substitutional C at the Σ5 (210)[001] symmetric tilt grain boundary in diamond-structure Si, charge state 0, one solute atom per 0.99 nm²
functional: PBEsol
remark: not checked against measurements
energy change on moving the solute from a substitutional site in bulk Si to the most stable segregation site: -0.38 eV